{"formula": "rock-salt InAs", "sg": "Fm-3m", "xc": "DFT (PBEsol)", "compression modulus [GPa]": 73, "experiment": "bulk modulus = 40.6 GPa (rock-salt, high-pressure phase, extrapolated to zero pressure, EDXD)"}
{"formula": "trigonal ZnHgTe₂", "sg": "P3m1, trigonal", "case": "with the lattice vectors of CdHgTe₂", "xc": "DFT (PBEsol)", "compression modulus [GPa]": 27}
{"formula": "Rb", "sg": "Im-3m", "xc": "DFT (PBE)", "compression modulus [GPa]": 3, "experiment": "bulk modulus = 2.61 GPa (isothermal, diamond anvil cell XRD)"}
{"formula": "vacancy-ordered double perovskite cesium tin(IV) chloride", "sg": "Fm3̄m, cubic", "xc": "DFT-LDA", "compression modulus [GPa]": 21}